* Sr₂CaMg₄Be₂N₆ (1 1 1) surface (space group #8): DFT-r2SCAN (remark: may be polar) surface energy γ 1.2 J/m²
* strontium nitride (Sr₅N₃) (space group #12), (1 0 0) surface: DFT-r2SCAN r²SCAN ΔE_ads(H) -1.34 eV, adsorption energy of CH₃ calculated with the r²SCAN functional -0.19 eV, r²SCAN adsorption energy difference ΔE_H − ΔE_CH₃ -1.15 eV
* CsOs₁₆Si₁₄Sb₂ (space group #31): DFT-r2SCAN ρ_calc 11.81 g/cm3, ΔE vs. competing phases 151 meV per atom, cohesive energy E_c 6.30 eV per atom, electronic DOS g(E_F) 0.29 per eV per atom
* NdTaO₄ (neodymium orthotantalate) (space group #15): DFT-HSE06 (remark: 4f levels left out) calculated lowest direct bandgap 5.83 eV
* Hf₃ZrTi₅ intermetallic (space group #189): DFT (LDA) ρ_calc 8.77 g/cm3, ΔE vs. competing phases 15 meV per atom, electronic DOS g(E_F) 0.83 per eV per atom
* copper scandium oxide (Cu₂Sc₂O₅) (space group #33): r2SCAN+U+rVV10 max. atomic moment 0.67 μ_B, net magnetization 0.00 T, energy gain of the FM state over the most stable alternative spin configuration -1 meV per magnetic atom
* Cs₆Li₆Sc₄₇In₃₇Te₉₆ (space group #164), no spin: r2SCAN+rVV10 ρ_calc 5.52 g/cm3, cohesive energy E_c 3.93 eV per atom, electronic DOS g(E_F) 0.035 per eV per atom
* Ru₅Al₈ intermetallic (space group #139): DFT-r2SCAN formation enthalpy -0.8 eV per atom
* Ta7Nb2Au4C6 (space group P2/m): DFT-r2SCAN ρ_calc 14.53 g/cm3, cohesive energy E_c 7.21 eV per atom, electronic DOS g(E_F) 0.341 per eV per atom
* Na₃Y₄AgSe₆S₂ (space group #10): DFT-r2SCAN bulk modulus B 44 GPa
* Zr₃Ti₃BSb₂ (space group #189): DFT-r2SCAN formation enthalpy -0.7 eV per atom
* Li60AgNb11O60 (space group P2/m): DFT-HSE06 calculated E_gap with SO coupling 2.05 eV
* LaPt₂Au₃ intermetallic (space group #44): DFT (LDA) ρ_calc 16.84 g/cm3, ΔE vs. competing phases -27 meV per atom, electronic DOS g(E_F) 0.21 per eV per atom
* tetragonal trilead tetraoxide, start: r²SCAN: G0W0 from r2SCAN minimum direct gap from r²SCAN-based G₀W₀ 2.67 eV, energy difference between the lowest direct and fundamental quasiparticle gaps (G₀W₀, r²SCAN starting point) 0.07 eV
* Cs₃Pd₃In₅ intermetallic (space group #187): r2SCAN+rVV10 calculated band gap E_g 0.0 eV
* Zr₃MoSi₄O₁₆ (space group #25): DFT-r2SCAN net spin moment 0.0 μ_B/atom
* HfGe2MoTe3O2F16 (space group C2), neutral Te vacancy: r2SCAN+rVV10 net moment change per monovacancy (ΔM_vac) 0.00 μ_B
* La2O2Te (space group I4/mmm): r2SCAN, of the electrons alone, at long wavelengths n 2.486, birefringence magnitude 0.188
* Cd₃(CO₃)₂ (space group #167): DFT-HSE06 mean atomic volume 15 Å³ per atom
* ZnAlAsS (space group R3m), (11-20) surface: DFT-r2SCAN surface energy γ 0.7 J/m²
* NiAs-type NbS (space group P63/mmc): DFT-r2SCAN calculated band gap E_g 0.0 eV
* MgAlSbTe (space group P3m1), (11-20) surface, slab: large: learned potential, on a structure that it relaxed and DFT didn't H adsorption energy from a machine-learned potential (geometry optimized with that potential, not DFT) 0.55 eV, NH₃ adsorption energy from a machine learning potential (structure relaxed with that potential, not DFT) -1.47 eV, E_ads(H) − E_ads(NH₃) (ML potential energies and geometry, not DFT-relaxed) 2.02 eV
* zirconium copper arsenide (Zr₂Cu₂As₃) (space group #194): DFT-r2SCAN formation enthalpy -0.8 eV per atom
* Pr2NiSb2 (space group I-42d), (101) surface, no spin: r2SCAN+rVV10 surface energy γ 1.1 J/m²